First-principles data

Compound & Symmetry & Functional & Remark & Magnetization M [μB/atom] \\
\hline
BU & C2/m & PBE & - & 0.00 \\
EuGa$_2$ & Immm & r²SCAN & - & 2.36 \\
CuLiMnS$_2$ & I2$_1$2$_1$2$_1$ & r²SCAN & - & 0.00 \\
Ba$_2$P$_4$Si & I-42d & r2SCAN+rVV10 & - & 0.00 \\
Be$_4$ScTi & P-3m1 & r²SCAN & - & 0.26 \\
FeS$_2$Y & I4$_1$22 & r²SCAN & - & 0.00 \\
CsIn2CrCl6 & Cm & r2SCAN+U & - & 0.00 \\
A15 GaMo$_3$ & - & PBE & - & 0.00 \\
HfSe$_3$Te$_2$ & Cmcm & r²SCAN & - & 0.00 \\
Ag$_2$Cu$_2$O$_5$ & P4$_2$/m & r²SCAN & - & 0.00 \\
As$_2$SSe$_2$ & Cmc2$_1$ & optB88-vdW & - & 0.00 \\
CoZnGa2 & P-421m & PBE & - & 0.00 \\
ErIr3B2 & P6/mmm & r²SCAN & 4f moments left out & 0.00 \\
Lu$_2$N$_4$YZr & P4/mmm & r²SCAN & - & 0.00 \\
Ba$_2$P$_3$Pa & C2/m & r2SCAN+rVV10 & - & 0.00 \\
CsMnBr2Cl2 & R-3 & r²SCAN & - & 0.67 \\